Computed values

When an ordered alloy with Se substituting for 1 of 16 W atoms in W (tungsten) in Im-3m, no. 229 (charge-neutral W15Se cell with Pm-3m symmetry) is calculated with r2SCAN meta-GGA (remark: good to about 1 Å³), the volume change per Se atom relative to the pure host is -0.2 Å3.